Simulation summary

Compound; Case; Functional; Remark; Result
amorphous oxide of In and Ga in the atomic ratio 1:5; "Ga atom (bonded to 4 O; to 5 O without the defect; 2.08 Å from the defect) at an O vacancy with one H 3.2 Å away (charge -1; as H on metal; the missing O was bonded to 3 Ga; the metals nearest to the vacant site are Ga at 1.6 Å, In at 1.8 Å, Ga at 2.1 Å, Ga at 3.1 Å and Ga at 3.4 Å)"; LAK on r2SCAN geometries; "such values missed their lab check; a learned potential made the glass; metals trap two of the electrons, and in HSE06 such forms are almost never as stable as charge +1"; quadrupole coupling C_Q of ⁷¹Ga -14.0 MHz
polar orthorhombic (Pca21) Hf₀.₅Zr₀.₅O₂ with La on 6.25% of the cation sites and W on 3.12% of the cation sites; stress-free, Zr₁₅Hf₁₄La₂WO₆₄ SQS supercell, one configuration; hybrid DFT (HSE06); not checked against measurements; computed band gap (counting any defect levels) 4.22 eV